DFT results

orthorhombic InTeS [Cmcm, orthorhombic], (1 1 0)-oriented surface, 11.3-Å-thick slab; mBEEF (remark: doubtful: it includes the strain energy of another functional's geometry); specific surface energy: 0.4 J m-2
SnGe3Se3Te [Cm], (010) surface, 10.1 Å film; PBEsol; specific surface energy: 0.4 J m-2
rhombohedral SrNiAl2 [R3m, rhombohedral], (11-20)-oriented surface, 6.3-Å-thick slab; r2SCAN; specific surface energy: 1.1 J m-2
tetragonal RbNa2TaSe4 [I-42m, tetragonal], (1 0 0)-oriented surface, 15.1-Å-thick slab; r2SCAN+D3(BJ); specific surface energy: 0.3 J m-2
orthorhombic Fe7Co [Fmmm, orthorhombic], (1 1 0)-oriented surface, 5.9-Å-thick slab; PET-OMat-S (machine-learned potential); specific surface energy: 2.5 J m-2
orthorhombic HfCrSi [Pnma, orthorhombic], (0 0 1)-oriented surface, 11.7-Å-thick slab; vdW-DF2 (remark: doubtful: it includes the strain energy of another functional's geometry); specific surface energy: 2.0 J m-2
NaCl-type indium arsenide, (0 0 1)-oriented surface, 11.3-Å-thick slab; r2SCAN; specific surface energy: 0.4 J m-2; vs measured: InAs (F-43m): surface energy = 0.43 J/m² (single crystal, (110) face, indentation)
monoclinic CsAsH [C2/m, monoclinic], (0 1 0)-oriented surface, 8.5-Å-thick slab; HSE06; specific surface energy: 0.4 J m-2